First-principles data

Formula; Case; Theory; Remark; Result
α-cristobalite SiO2(101) with 4.9 single silanols per nm²; "reaction O-[C3H9Si]* + MoO2Cl2 → O-MoOCl2(O[C3H9Si])* at a full inhibitor layer of (dimethylamino)trimethylsilane (bound by SiMe3(NMe2) + H* → SiC3H9* + C2H7N; 2.5 per nm²), 1.63 nm² cell, gas at 10 Pa"; transition-state theory on rev-vdW-DF2//r2SCAN+rVV10; "not checked against measurements; the product can fall back, so it assumes a further step that takes 1 s; with estimated vibrations"; "log10 of the site-normalised net rate (s⁻¹) at 250 °C, parallel reactions not considered -17.8; log10 of the site-normalised net rate (s⁻¹) at 400 °C, parallel reactions not considered -14.3; log10 of the site-normalised net rate (s⁻¹) at 550 °C, parallel reactions not considered -13.0"
amorphous InGaZnO4; "O atom (bonded to 2 In and 1 Zn; 2.78 Å from the defect) at interstitial H (charge -1; as H on metal; nearest metals Ga at 1.6 Å, Zn at 1.7 Å, In at 2.9 Å, Zn at 3.0 Å and Zn at 3.5 Å)"; HSE06 on r2SCAN geometries; "such values missed their lab check; a learned potential made the glass; usually not the lowest form at this charge; includes a lasting rearrangement of the glass"; nuclear quadrupole coupling constant C_Q of ¹⁷O 5.73 MHz